Computed values

Crystal	Space group	Method	Absorption of a small sphere in water (400 to 700 nm) [μm²/μm³]	Absorption of a small sphere in water (700 to 1350 nm) [μm²/μm³]
tetragonal PaLaPbO$_2$	I4mm	r²SCAN	18	8.6
orthorhombic Cu$_5$Pd$_7$La	Imm2	r²SCAN	15	5.6
monoclinic BiLa$_3$NSe	P2$_1$/m	r2SCAN+rVV10	12	6.7
CaYAg3	Cmcm	r²SCAN	41	4.0
orthorhombic AgPdMg$_3$	Cmcm	r²SCAN	23	2.6
Sr2LaMg	P4mm	r²SCAN	38	5.9
rhombohedral Ti$_8$C$_3$ON$_3$	R-3m	r²SCAN	20	5.7
Ca3PtIn3Sn2	P-62m	r²SCAN	16	3.8